DFT results

Q: What does optB88-vdW//rev-vdW-DF2 give for Al(CH3CH(CH2)CH3)(acac) adsorbed on Al/Ir-terminated IrAl(110) (acac: acetylacetonate) (remark: the same calculation in rev-vdW-DF2 missed its lab check)?
A: The formation energy (against Al(s), CH4(g), H2O(g) and H2(g)) is 3.15 eV.

Task: estimate the DFT (r2SCAN) result for interstitial O$_{2}$ in a-InGaZnO with In:Ga:Zn = 1:1:2 (adjacent to a void, where the charge 0 state is a triplet O$_{2}$ molecule with no metal bound to either O, Fermi energy at the conduction band edge, relative to gaseous O$_{2}$) (remark: a learned potential made the glass; not checked against measurements, and a related check on crystals missed; without dispersion; one site in one model).
Answer: formation energy (charge 0) 0.12 eV, formation energy (charge -1) 0.00 eV and formation energy (charge -2) -0.17 eV

Q: What does DFT (r2SCAN) give for O at an interstitial site in amorphous In-Ga-Zn oxide (In:Ga:Zn = 2:1:3 at. ratio) (at a site where it rests at charge 0 as a peroxide ion, with O bonded to Zn at 2.14 Å, In at 2.27 Å, In at 2.34 Å, and O bonded to Zn at 2.06 Å, Zn at 2.07 Å, Ga at 2.23 Å, Fermi level at the conduction band minimum, against ½O2) (remark: a learned potential made the glass; not checked against measurements, and a related check on crystals missed; one site in one model)?
A: The formation energy (charge 0) is -0.11 eV.

Task: estimate the HSE06 (relaxed in HSE06) result for an interstitial O$_{2}$ molecule in a-InZnO with In:Zn = 5:1 (adjacent to a void, where the charge 0 state is a triplet O$_{2}$ molecule with no metal bound to either O, Fermi energy at the conduction band edge, relative to gaseous O$_{2}$) (remark: a learned potential made the glass; not checked against measurements, and a related check on crystals missed; without dispersion; one site in one model).
Answer: formation energy (charge 0) 1.52 eV, formation energy (charge -1) 1.36 eV and formation energy (charge -2) 1.34 eV

Q: What does DFT (r2SCAN) give for the fluorine-on-oxygen substitutional defect in InGaZnO$_{4}$ (amorphous, low density, 5.24 g/cm³) (O site, d(O–Zn) = 1.99, 2.00 Å and d(O–In) = 2.05, 2.16 Å in the defect-free cell, E$_{F}$ = E$_{CBM}$, chemical potentials from ½F$_{2}$ and ½O$_{2}$) (remark: a learned potential made the glass; not checked against measurements; one site in one model)?
A: The formation energy (charge +1) is -0.71 eV.

Q: What does r²SCAN+rVV10//rev-vdW-DF2 give for adsorbed CH$_{3}$C on Cu(111) (remark: the same calculation in rev-vdW-DF2 missed its lab check)?
A: The formation energy (against CH4(g) and H2(g)) is 2.94 eV.

Task: estimate the rev-vdW-DF2 result for SiH$_{2}$ on Si-terminated NiSi$_{2}$(111) (remark: this method missed its lab check).
Answer: formation energy (against SiH4(g) and H2(g)) -0.32 eV

Task: estimate the RPBE//rev-vdW-DF2 result for cyclo[C(CH3)(NCH3)N(CH3)SiH] adsorbed on Ir(111) (remark: the same calculation in rev-vdW-DF2 missed its lab check; a bond is so stretched that an adsorbate may be little more than its pieces; some starts fell apart, so it may be short-lived).
Answer: formation energy (against CH4(g), NH3(g), SiH4(g) and H2(g)) 4.70 eV

Task: estimate the DFT (r2SCAN) result for V_N near the Si$_{3}$N$_{4}$/Al$_{0.25}$Ga$_{0.75}$N interface on the polar faces of Al$_{0.25}$Ga$_{0.75}$N (1.4 Å deep in a-Si$_{3}$N$_{4}$ on N-face Al$_{0.25}$Ga$_{0.75}$N (000$\bar{1}$), interface 2, 3 Si neighbours, Fermi level at the Al$_{0.25}$Ga$_{0.75}$N valence-band maximum, chemical potential from the N$_{2}$ molecule) (remark: one site in one model; not checked against measurements).
Answer: formation energy (charge +1) 0.57 eV and formation energy (charge 0) 3.41 eV

Task: estimate the HSE06 (relaxed in HSE06) result for interstitial O in amorphous In-Ga-Zn oxide (In:Ga:Zn = 1:3:6) (at a site where it rests at charge 0 as a peroxide ion, with O bonded to Ga at 1.92 Å, Zn at 2.13 Å, Zn at 2.19 Å, and O bonded to Zn at 2.08 Å, Ga at 2.08 Å, Fermi level at the conduction band minimum, against ½O2) (remark: a learned potential made the glass; not checked against measurements, and a related check on crystals missed; one site in one model; includes a lasting rearrangement of the glass).
Answer: formation energy (charge -2) -1.66 eV

Task: estimate the optB88-vdW//rev-vdW-DF2 result for Al(CH$_{3}$)$_{2}$* on Al-terminated θ-CuAl$_{2}$(001) with 10.9 N* per nm² already present (slab area 1.46 × 10⁻¹⁴ cm² per cell) (remark: the same calculation in rev-vdW-DF2 missed its lab check on clean surfaces; the surface itself rearranges; may include a further rebuilding of the surface).
Answer: formation energy (against Al(s), CH4(g) and H2(g)) 0.11 eV and change in adsorption energy from the clean surface (positive if weaker) -0.55 eV

Q: What does rev-vdW-DF2 give for H adatom on Rh(111) already carrying 3.0 PF$_{3}$ species/nm² (slab area 1.01 × 10⁻¹⁴ cm² per cell) (remark: this method missed its lab check on clean surfaces)?
A: The formation energy (against H2(g)) is -0.51 eV and the change in adsorption energy from the clean surface (positive if weaker) is 0.01 eV.